Calculated properties

In2Ga2N3As [P3m1] | LDA | electronic DOS in a window of about ±0.2 eV centered on the Fermi energy 0.094 states/eV per atom